Simulation summary

Q: What does MS2 give for HfS<sub>3</sub>Se<sub>3</sub>TiZr in No. 146 (remark: doubtful: it includes the strain energy of another functional's geometry)?
A: The E<sub>mix</sub> (ref. Zr<sub>2</sub>TiS<sub>3</sub>Se<sub>3</sub> and Hf<sub>2</sub>TiS<sub>3</sub>Se<sub>3</sub>, both R3) is 0.010 meV atom⁻¹.